Calculated properties

crystal; symmetry; system; method; remark; work function [eV]
SrRh2Sn2; I4/mmm; (101) surface, 4.1 Å film; MS-PBEl; -; 4.31
HfTi₂Ga₂(100) slab; P4/mbm; 10.8 Å slab; PBEsol; -; 4.00
Fe2Pd6Cu; Fmmm; (001) surface, 11.6 Å film; PBEsol; -; 4.92
MnCuGa(112̄0) slab; P6₃/mmc; 8.2 Å slab; PBEsol; -; 4.79
SrAl; -; (11-20) film, approx. thickness 9 Å, Ga instead of the outermost Al; r2SCAN; -; 3.08
Au₂Bi₃(0001) slab; P6₃/mmc; 6.7 Å slab; r2SCAN; -; 4.46
MnNi₂(001) slab; I4₁/amd; 21.5 Å slab; HSEsol; -; 4.48
Sc₄IrCoNi₂(112̄0) slab; R3̄m; 8.9 Å slab; r2SCAN+rVV10; -; 3.91
Zr₄AlC₂Sb(112̄0) slab; P6̄m2; 8.3 Å slab; r2SCAN+SOC; -; 3.38
BaMg₂PtAu(100) slab; I4mm; 6.6 Å slab; r2SCAN; doubtful; 3.28
MgLa3Al2; P4/mmm; (110) surface, 10.6 Å film; PBEsol; -; 2.90
Rh₂ZnIn₂(100) slab; P4/mbm; 6.5 Å slab; r2SCAN; -; 4.27
PtPd₃Ni₄(100) slab; I4/mmm; 5.7 Å slab; r2SCAN; -; 4.73
TiGe2; P6222; (11-20) surface, 10.6 Å film; LDA; -; 4.03
IrPt3Sb8; R-3; (0001) surface, 7.5 Å film; r2SCAN; -; 4.58
Pd₂AuCu₂; -; (001) film, approximately 9 Å in thickness, {110}-oriented in the parent tetragonal frame, nickel in place of the outermost palladium; r2SCAN; doubtful; 4.32